Task: estimate the LDA result for chlorine incorporated on the sulfur sublattice (Cl_S) in Fe3 O3 S2 Sr2 (Pbam, #55) (1/8 substitution).
Answer: density of states within about 0.4 eV of the Fermi level 0.609 states/eV per atom, spin polarisation near the Fermi level -61.31 %, net spin moment of the cell 44.35 μB and largest spin moment on one atom 3.345 μB

Q: What does GGA-PBEsol give for Si substituting for C in Sc4C2SSe (P-6m2) (1 in 8)?
A: The density of states within about 0.4 eV of the Fermi level is 0.167 states/eV per atom.

Task: estimate the r²SCAN result for titanium incorporated on the molybdenum sublattice (Ti_Mo) in Mo1 V3 W3 (P-1, #2) (1/4 substitution).
Answer: density of states within about 0.4 eV of the Fermi level 0.852 states/eV per atom

Task: estimate the r²SCAN result for a neutral V vacancy (site 3 of 3) in TaV5C6 (C2/m) (36-atom cell).
Answer: density of states within about 0.4 eV of the Fermi level 0.456 states/eV per atom